First-principles data

Crystal	System	Theory	Remark	Result
In-Ga-Zn oxide (amorphous, 2:1:3 metal atomic ratio)	O atom (bonded to 2 In and 2 Zn; 2.82 Å from the defect) at interstitial H (charge -1; as a hydroxyl; nearest metals Ga at 2.4 Å, Zn at 2.5 Å, Zn at 2.5 Å, In at 2.5 Å and Zn at 2.6 Å)	r2SCAN	such values missed their lab check; a learned potential made the glass; it may ionize in a larger cell; metals trap two of the electrons, and in HSE06 such forms are almost never as stable as charge +1; includes a lasting rearrangement of the glass	¹⁷O quadrupolar coupling constant C_Q 2.76 MHz; quadrupolar asymmetry 0.34
amorphous InGaZnO4	O atom (bonded to 2 In, 1 Ga and 1 Zn; 3.67 Å from the defect) at an O vacancy (charge 0; the missing O was bonded to 1 In, 1 Ga and 1 Zn; nearest metals In at 1.8 Å, Zn at 1.9 Å, Ga at 2.3 Å, In at 2.9 Å and In at 3.5 Å)	LAK on r²SCAN geometries	such values missed their lab check; a learned potential made the glass	¹⁷O quadrupolar coupling constant C_Q 1.96 MHz
In-Ga-Zn oxide (amorphous, 5:1:3 metal atomic ratio)	O atom (bonded to 1 In and 3 Zn at 2.01 to 2.20 Å), defect-free, quenched sample 3	r2SCAN	such values missed their lab check; a learned potential made the glass	¹⁷O quadrupolar coupling constant C_Q 2.14 MHz; quadrupolar asymmetry 0.84
amorphous In-Ga-Zn oxide (In:Ga:Zn = 5:1:6)	O atom (bonded to 2 In and 2 Zn; 3.52 Å from the defect) at an O vacancy (charge 0; the missing O was bonded to 1 In and 3 Zn; nearest metals In at 1.5 Å, Zn at 1.5 Å, Zn at 2.4 Å, Zn at 2.9 Å and In at 3.5 Å)	LAK on r²SCAN geometries	such values missed their lab check; a learned potential made the glass; it may ionize in a larger cell	¹⁷O quadrupolar coupling constant C_Q 2.66 MHz
amorphous In-Ga-Zn oxide (In:Ga:Zn = 4:1:1)	O atom (bonded to 2 In and 1 Ga; 3.23 Å from the defect) at interstitial H (charge -1; as H on metal; nearest metals In at 1.9 Å, In at 2.2 Å, In at 2.5 Å, In at 2.6 Å and Zn at 3.2 Å)	r2SCAN	such values missed their lab check; a learned potential made the glass; usually not the lowest form at this charge; includes a lasting rearrangement of the glass	¹⁷O quadrupolar coupling constant C_Q 5.09 MHz; quadrupolar asymmetry 0.45
In-Ga-Zn oxide (amorphous, 3:1:2 metal atomic ratio)	O atom (bonded to 3 In; 2.84 Å from the defect) at an O vacancy holding one H (charge +1; as H on metal; the missing O was bonded to 2 In, 1 Ga and 1 Zn; nearest metals Zn at 1.8 Å, In at 2.0 Å, In at 2.1 Å, Ga at 2.8 Å and Ga at 3.5 Å)	HSE06 on r²SCAN geometries	such values missed their lab check; a learned potential made the glass	¹⁷O quadrupolar coupling constant C_Q 5.12 MHz
a-In-Ga-O (cation ratio In:Ga = 1:1)	O atom (bonded to 1 In and 2 Ga; 2.57 Å from the defect) at interstitial H (charge +1; as a hydroxyl; nearest metals Ga at 2.4 Å, In at 2.6 Å, Ga at 2.9 Å, In at 3.0 Å and In at 3.2 Å)	r2SCAN	such values missed their lab check; a learned potential made the glass	¹⁷O quadrupolar coupling constant C_Q 5.64 MHz; quadrupolar asymmetry 0.26
In-Ga-Zn oxide (amorphous, 3:1:1 metal atomic ratio)	O atom (bonded to 3 In and 1 Ga; 2.54 Å from the defect) at an O vacancy holding one H (charge +1; as H on metal; the missing O was bonded to 3 In and 1 Ga; nearest metals Ga at 2.0 Å, In at 2.3 Å, In at 2.4 Å, In at 2.5 Å and In at 2.9 Å)	LAK on r²SCAN geometries	such values missed their lab check; a learned potential made the glass	¹⁷O quadrupolar coupling constant C_Q -1.55 MHz
In-Ga-Zn oxide (amorphous, 4:2:3 metal atomic ratio)	O atom (bonded to 1 In, 1 Ga and 1 Zn; 3.12 Å from the defect) at an O vacancy holding one H (charge +1; as H on metal; the missing O was bonded to 2 In and 2 Zn; nearest metals Zn at 1.8 Å, Zn at 1.9 Å, In at 2.0 Å, In at 2.6 Å and In at 3.7 Å)	LAK on r²SCAN geometries	such values missed their lab check; a learned potential made the glass	¹⁷O quadrupolar coupling constant C_Q 4.17 MHz
amorphous In-Ga-Zn oxide (In:Ga:Zn = 1:1:4)	O atom (bonded to 2 Ga and 2 Zn; to 2 Ga and 1 Zn without the defect; 3.58 Å from the defect) at an O vacancy (charge +2; the missing O was bonded to 1 Ga and 3 Zn; nearest metals Zn at 2.2 Å, Zn at 2.4 Å, Ga at 2.4 Å, Zn at 2.6 Å and Ga at 3.1 Å)	HSE06 on r²SCAN geometries	such values missed their lab check; a learned potential made the glass	¹⁷O quadrupolar coupling constant C_Q 4.09 MHz
amorphous In-Ga-Zn oxide (In:Ga:Zn = 1:4:1)	O atom (bonded to 3 Ga; 3.04 Å from the defect) at an O vacancy (charge 0; the missing O was bonded to 1 In and 1 Ga; nearest metals Ga at 1.6 Å, In at 1.7 Å, Ga at 2.8 Å, Zn at 3.0 Å and Ga at 3.7 Å)	HSE06 on r²SCAN geometries	such values missed their lab check; a learned potential made the glass	¹⁷O quadrupolar coupling constant C_Q -3.90 MHz
In-Ga-Zn oxide (amorphous, 1:3:2 metal atomic ratio)	O atom (bonded to 1 In and 2 Ga; to 1 In, 2 Ga and 1 Zn without the defect; 2.74 Å from the defect) at interstitial H (charge -1; as H on metal; nearest metals Ga at 1.6 Å, Ga at 2.4 Å, Zn at 2.4 Å, Ga at 2.8 Å and Zn at 2.9 Å)	LAK on r²SCAN geometries	such values missed their lab check; a learned potential made the glass; usually not the lowest form at this charge; includes a lasting rearrangement of the glass	¹⁷O quadrupolar coupling constant C_Q 4.10 MHz
In-Ga-Zn oxide (amorphous, 2:1:1 metal atomic ratio)	O atom (bonded to 2 In and 1 Ga; 2.87 Å from the defect) at an O vacancy (charge +2; the missing O was bonded to 3 In and 1 Zn; nearest metals In at 2.2 Å, In at 2.6 Å, Zn at 2.7 Å, In at 2.7 Å and In at 3.3 Å)	LAK on r²SCAN geometries	such values missed their lab check; a learned potential made the glass; includes a lasting rearrangement of the glass	¹⁷O quadrupolar coupling constant C_Q 3.20 MHz
a-Ga-Zn-O (cation ratio Ga:Zn = 2:1)	O atom (bonded to 2 Ga at 1.82 to 1.83 Å), defect-free, quenched sample 2	LAK on r²SCAN geometries	such values missed their lab check; a learned potential made the glass	¹⁷O quadrupolar coupling constant C_Q 5.25 MHz
amorphous In-Zn oxide (In:Zn = 1:3)	O atom (bonded to 3 In and 1 Zn; 2.91 Å from the defect) at an O vacancy holding two H (charge 0; as two H on metals; the missing O was bonded to 1 In and 3 Zn; nearest metals Zn at 1.9 Å, Zn at 2.1 Å, Zn at 2.2 Å, In at 2.3 Å and Zn at 3.0 Å)	r2SCAN	such values missed their lab check; a learned potential made the glass	¹⁷O quadrupolar coupling constant C_Q -1.91 MHz; quadrupolar asymmetry 0.47
In-Ga-Zn oxide (amorphous, 1:2:1 metal atomic ratio)	O atom (bonded to 2 In, 1 Ga and 1 Zn; 3.97 Å from the defect) at interstitial H (charge -1; as a hydroxyl; nearest metals Ga at 2.5 Å, Ga at 2.6 Å, Ga at 2.6 Å, In at 2.7 Å and Ga at 3.4 Å)	HSE06 on r²SCAN geometries	such values missed their lab check; a learned potential made the glass; metals trap two of the electrons, and in HSE06 such forms are almost never as stable as charge +1; includes a lasting rearrangement of the glass	¹⁷O quadrupolar coupling constant C_Q -2.51 MHz